Computed values

## CH$_{3}$C(CH$_{3}$)CHC(CH$_{3}$)CH$_{3}$* on Ru(0001)
rev-vdW-DF2 results
remark: some starts fell apart, so it may be short-lived
nearest-neighbour C_ads–Ru_surf distance: 2.17 angstrom
longest C–C bond in the adsorbed species: 1.52 angstrom